r2SCAN+rVV10 predicts that a shorted capacitor of polar (Pca21) Hf0.5Zr0.5O2 (001) between N-ended TiN(111) electrodes (8 cation planes thick, ordered alloy, rock-salt TiN strained to fit the film, abrupt single-domain model, polarization counted from cubic fluorite, with 1/2 H added for each outermost cation at its top interface, polarized away from the top interface) (remark: not checked against measurements; an electrode reconstructed; an electrode reconstructed in the reference capacitor; includes any change in the interface's reconstruction) has an energy of H addition to the stoichiometric interface, relative to H2 at 0 K, uncorrected of -1.17 eV per H added.